1. Ca2ZnO3 (C2/m, No. 12): BEEF-vdW (remark: doubtful) direction-averaged hole mass mh (harmonic mean) 1.744 m_0
2. PbLa2TiO6 (R-3): GW (G0W0 from PBE) computed energy band gap 3.06 eV
3. Ga4P2AsSb (Pmm2, No. 25): HISS elastic Debye temperature θD 383.1 K
4. ilmenite-type MnNiO3, (0001) in-plane biaxial strain of -1%: r2SCAN atomic volume 9.2 Å³/atom
5. Ag2CdGeS2Se2 (Fmm2, No. 42): HSE06 computed lowest direct band-gap energy E_dir 1.183 eV
6. LaSbS2F2 (Pmn21, No. 31), (001) biaxial strain, ε∥ = +2.25%, ε⊥ = 0: PBEsol softest optical mode frequency at q = 0 (negative if unstable) -60.68 cm-1, ⟨ε∞⟩ 6.709, polarization-averaged long-wavelength refractive index 2.590
7. TaW2CN2 (C2, No. 5), under 5 GPa pressure: r2SCAN (remark: without LO-TO splitting) maximum zone-center phonon frequency (no LO-TO splitting) 690 cm-1
8. Cd2Zn3Se3TeS (Cm): PET-OMat-S (machine-learned potential) (remark: without LO-TO splitting) maximum zone-center phonon frequency (no LO-TO splitting) 274 cm-1